Calculated properties

Within DFT (r2SCAN), the Ga-N pair (Ga_Ge–N_Ge) in germanium (at the measured lattice, charge 0, C3v symmetry, local vibrational mode: the highest of 2, 2-fold degenerate) is found to have an isotope shift of the harmonic wavenumber (¹⁵N in place of ¹⁴N at the defect's N) of -12.8 cm-1.